crystal  space group  case  functional  remark  result
[CH3][N]1[Si]2[N]([CH3])[C]12[CH3] adsorbed on Ni/Si-terminated NiSi(010) (axes b < a < c)  -  -  RPBE//rev-vdW-DF2  the same calculation in rev-vdW-DF2 missed its lab check  formation energy (gas-phase reference states: CH4, NH3, SiH4, H2) 4.38 eV
adsorbed RuCl2(CO) on Al/Ru-terminated RuAl(110)  -  -  r²SCAN+rVV10//rev-vdW-DF2  the same calculation in rev-vdW-DF2 missed its lab check; the slab's lower magnetic state isn't used  formation energy with Ru(s), CH4(g), H2O(g), HCl(g) and H2(g) as reference species -0.76 eV
HfHCp adsorbed on Hf/N-terminated HfN(100)  -  -  RPBE//rev-vdW-DF2  the same calculation in rev-vdW-DF2 missed its lab check  ΔE_f (vs. Hf(s), CH4(g), H2(g)) 5.54 eV
an O vacancy near the interface of amorphous SiO2 on monolayer MoS2  -  3.5 Å into the amorphous SiO2 from interface 2, at a site bonded to 2 Si, Fermi level at the VBM of monolayer MoS2, against O2 molecules  r²SCAN+rVV10  one site in one model; includes a wider rearrangement of the stack; not converged with the cell's size; not checked against measurements  E^f (q = +2) 5.92 eV; E^f (q = +1) 6.31 eV
F_O defect in a-In-Zn-O (In/Zn = 5/1)  -  at an O site originally bonded to Zn at 2.07 Å, In at 2.16 Å, In at 2.19 Å, In at 2.33 Å, Fermi level at the conduction band minimum, against ½F2 and ½O2  HSE06 (relaxed in HSE06)  a learned potential made the glass; not checked against measurements; one site in one model; includes a lasting rearrangement of the glass  defect formation energy E^f[X^q] for q = +1 -1.57 eV
AlSc  Pm-3m  neutral point defect V(Sc), rich limits set by the pure elements or spontaneous vacancies, ignoring other compounds  r2SCAN  not checked against measurements  formation energy under Sc-rich conditions 1.25 eV; formation energy under Al-rich conditions 0.26 eV
CH3O adsorbed on Mo(110) precovered with 12.5 CO per nm²  -  1.12 nm² cell  RPBE//rev-vdW-DF2  the same calculation in rev-vdW-DF2 missed its lab check on clean surfaces  formation energy relative to CH4(g), H2O(g) and H2(g) 1.94 eV; adsorption energy relative to that on the clean surface (positive = destabilized) 1.64 eV
F-precovered Ir(111) (11.6 F per nm²) with adsorbed CH3CHI  -  1.03 nm² cell  rev-vdW-DF2  this method missed its lab check on clean surfaces  formation energy relative to CH4(g), HI(g) and H2(g) -0.80 eV
SiH2CH3 adsorbed on Co/Si-terminated CoSi(100) precovered with 3.2 Me-amd per nm²  -  1.56 nm² cell, Me-amd: N,N'-dimethylacetamidinate  RPBE//rev-vdW-DF2  the same calculation in rev-vdW-DF2 missed its lab check on clean surfaces; the layer has a lower arrangement that the search missed  formation energy relative to CH4(g), SiH4(g) and H2(g) 1.24 eV
Al-terminated Ni2Al3(10-11) slab with adsorbed cyclo[C(CH)CCHCHCH]  -  -  rev-vdW-DF2  this method missed its lab check  E_f (vs. CH4(g), H2(g)) 6.20 eV
SiH2OC(CF3)(CHC(CF3)(O)) adsorbed on Rh(100)  -  -  optB88-vdW//rev-vdW-DF2  the same calculation in rev-vdW-DF2 missed its lab check; some starts fell apart, so it may be short-lived  formation energy, gas references H2O, CH4, SiH4, HF and H2 5.92 eV
P vacancy near the Al2O3/InP(001) (In-terminated) interface  -  7.9 Å into the InP from interface 2, the lower cation-terminated (001) face of InP against Al2O3, at a site bonded to 4 In, Fermi level at the VBM of InP, against black P  HISS  one site in one model; not checked against measurements  E^f (q = +3) 1.07 eV; E^f (q = +2) 1.72 eV; E^f (q = +1) 2.11 eV; E^f (q = 0) 3.49 eV; E^f (q = -1) 4.69 eV
vacant O site near the interface of orthorhombic-phase HfO2(100) on amorphous Al2O3  -  4.6 Å into the orthorhombic HfO2 from interface 2, at a site bonded to 3 Hf, Fermi level at the VBM of orthorhombic HfO2, against O2 molecules  r2SCAN  one site in one model; not checked against measurements  E^f (q = +2) 0.72 eV; E^f (q = +1) 3.54 eV; E^f (q = 0) 6.90 eV; E^f (q = -1) 11.49 eV; E^f (q = -2) 15.85 eV
oxygen interstitial (O_i) in the vicinity of the monolayer MoS2/a-Al2O3 interface  -  2.1 Å into the amorphous Al2O3 from interface 1, bonded to 1 Al + 1 O at charge +2, bonded to 2 Al + 1 H at charge -2, Fermi level at the VBM of monolayer MoS2, against O2 molecules  HSE06+D3(BJ)  one site in one model; includes a wider rearrangement of the stack; not converged with the cell's size; an unsure charge correction; not checked against measurements  E^f (q = +2) 0.13 eV
SiH2I adsorbate on Si-terminated TaSi2(10-12) bearing 9.2 Cl atoms nm⁻²  -  1.53 nm² cell  rev-vdW-DF2  this method missed its lab check on clean surfaces; the surface itself rearranges; the layer rearranges into a higher form than its reference, and a lower one may exist; the layer has a lower arrangement that the search missed; may include a further rebuilding of the surface; the layer is metastable  formation energy relative to SiH4(g), HI(g) and H2(g) -0.32 eV; adsorption energy relative to that on the clean surface (positive = destabilized) 1.45 eV
SiH3SiH2 on Si-terminated tetragonal WSi2(112) with 8.0 preadsorbed Cl atoms per nm²  -  1.24 nm² cell  RPBE//rev-vdW-DF2  the same calculation in rev-vdW-DF2 missed its lab check on clean surfaces; the surface itself rearranges; the layer rearranges into a higher form than its reference, and a lower one may exist; the layer has a lower arrangement that the search missed; may include a further rebuilding of the surface  E_f (vs. SiH4(g), H2(g)) 1.46 eV; adsorption energy relative to that on the clean surface (positive = destabilized) 1.87 eV
interstitial Cl in amorphous Ga2O3  -  at a site where it rests at charge -1 as a chloride ion, with Cl bonded to Ga at 2.63 Å, Fermi level at the conduction band minimum, against ½Cl2  DD-PBE0  a learned potential made the glass; not checked against measurements; one site in one model  defect formation energy E^f[X^q] for q = -1 -1.29 eV
vacant O site near the interface of orthorhombic-phase HfO2(100) on amorphous SiO2  -  5.7 Å into the amorphous SiO2 from interface 1, at a site bonded to 2 Si, Fermi level at the VBM of orthorhombic HfO2, against O2 molecules  r2SCAN  one site in one model; includes a wider rearrangement of the stack; not converged with the cell's size; not checked against measurements  E^f (q = -1) 10.27 eV; E^f (q = -2) 14.46 eV
a Si vacancy near the interface of SiO2 on relaxed Si0.5Ge0.5(001)  -  3.3 Å into the Si0.5Ge0.5 from interface 2, at a site bonded to 2 Ge + 2 Si, Fermi level at the VBM of Si0.5Ge0.5, against Si  r2SCAN  one site in one model; a nearby site is lower; a lower state of another sort isn't counted; includes a wider rearrangement of the stack; not checked against measurements  E^f (q = 0) 3.30 eV
Co(CO)2_ad on the CoAl(110) facet terminated by both Al and Co in the presence of 13.2 preadsorbed aluminum atoms per nm²  -  0.91 nm² cell  rev-vdW-DF2  this method missed its lab check on clean surfaces  E_form using solid Co and CH4, H2O and H2 gases as references 1.52 eV
Zn on Si's site near the interface of amorphous SiO2 on amorphous InGaZnO4  -  1.0 Å into the amorphous SiO2 from interface 1, at a site bonded to 4 O, Fermi level at the VBM of amorphous InGaZnO4, against hcp Zn and Si  HSE06  one site in one model; includes a wider rearrangement of the stack; not converged with the cell's size; a hybrid's energy for a metal is a doubtful reference; not checked against measurements  E^f (q = +2) 5.27 eV; E^f (q = +1) 6.37 eV
an Al vacancy near the interface of Al2O3 on Al0.25Ga0.75N(0001)  -  3.4 Å into the Al0.25Ga0.75N from interface 1, the Ga face, (0001), of Al0.25Ga0.75N against Al2O3, at a site bonded to 4 N, Fermi level at the VBM of Al0.25Ga0.75N, against fcc Al  HSE06  one site in one model; a hybrid's energy for a metal is a doubtful reference; not checked against measurements  E^f (q = 0) 9.54 eV; E^f (q = -1) 10.93 eV; E^f (q = -2) 12.80 eV; E^f (q = -3) 15.29 eV
interstitial O in the Si2N2O/Si(001) interface region  -  8.2 Å into the Si from interface 1, bonded to 2 Si at charge 0, Fermi level at the VBM of Si, against O2 molecules  HSE06  one site in one model; not checked against measurements  E^f (q = 0) -2.68 eV
oxygen vacancy (V_O) in amorphous indium germanium oxide with In:Ge = 5:1  -  mean over sites, Fermi level at the conduction band minimum, against ½O2  HISS  a learned potential made the glass; not checked against measurements  defect formation energy E^f[X^q] for q = +2 3.34 eV
As-vacancy defect near the interface of pseudomorphically strained Al0.25Ga0.75As on GaAs(001)  -  2.1 Å into the Al0.25Ga0.75As from interface 1, at a site bonded to 1 Al + 3 Ga, Fermi level at the VBM of GaAs, against grey As  HSE06  one site in one model; not checked against measurements  E^f (q = +3) 3.42 eV; E^f (q = +2) 3.45 eV; E^f (q = +1) 3.15 eV; E^f (q = 0) 3.83 eV
TiSi2  Cmcm  neutral point defect V(Ti), rich limits set by the pure elements or spontaneous vacancies, ignoring other compounds  RPBE on r²SCAN geometries  not checked against measurements  formation energy under Ti-rich conditions 2.40 eV; formation energy under Si-rich conditions 1.03 eV
SiHI2 on the Si-terminated (112) surface of tetragonal MoSi2 bearing 2.4 (CH3)3CN species per nm²  -  1.65 nm² cell  optB88-vdW//rev-vdW-DF2  the same calculation in rev-vdW-DF2 missed its lab check on clean surfaces  formation energy relative to HI(g), SiH4(g) and H2(g) -2.33 eV
adsorbed HCO on the Al-terminated ZrAl3(110) slab in the D0₂₃ structure  -  -  optB88-vdW//rev-vdW-DF2  the same calculation in rev-vdW-DF2 missed its lab check  formation energy relative to CH4(g), H2O(g) and H2(g) 1.01 eV
Si vacancy near the SiO2/4H-SiC interface on the polar faces (model 4)  -  6.4 Å into the 4H-SiC from interface 2, the C face, (000-1), of 4H-SiC against SiO2, at a site bonded to 4 C, Fermi level at the VBM of 4H-SiC, against Si  r2SCAN  one site in one model; the defect moves or rebonds away from this site; not checked against measurements  E^f (q = +2) 4.85 eV; E^f (q = +1) 5.72 eV
Pt(CH3)F5_ads on platinum (111)  -  -  RPBE//rev-vdW-DF2  the same calculation in rev-vdW-DF2 missed its lab check  E_form using solid Pt and CH4, HF and H2 gases as references 5.57 eV
interstitial C atom in the vicinity of the SiO2/Si3N4 interface  -  1.3 Å into the amorphous SiO2 from interface 2, bonded to 1 N + 1 O + 1 Si at charge +2, bonded to 1 O + 2 Si at charge -2, Fermi level at the VBM of amorphous Si3N4, against graphite  r2SCAN  one site in one model; not checked against measurements  E^f (q = -1) 4.55 eV; E^f (q = -2) 7.68 eV
interstitial O in the Al2O3/Si(001) interface region  -  0.5 Å into the amorphous Al2O3 from interface 2, the lower (001) face of Si against Al2O3, bonded to 2 Si at charge 0, bonded to 3 Al at charge -2, Fermi level at the VBM of Si, against O2 molecules  HSE06  one site in one model; includes a wider rearrangement of the stack; the defect moves or rebonds away from this site; not converged with the cell's size; its depth differs with its charge; not checked against measurements  E^f (q = -2) -0.94 eV